First-principles data

Zr2N2Te (P63/mmc) (+2% biaxial strain in the (0001) plane) was studied in GGA-PBEsol, where its volume equals 16.7 Å³ per atom. CdCu₂GeSSe₃ (Cm) was studied in GGA-PBEsol, where its volume equals 21.8 Å³ per atom. Within MACE-MPA-0 (machine-learned potential), Ga₂AgLiS₄ (I4̄) is found to have a lowest optical phonon at the zone centre (negative if imaginary) of 55.30 cm⁻¹. Within r²SCAN, InFeF₆ (R3̄) (remark: not the ground state) is found to have a net magnetic moment of 0.62 μB per atom.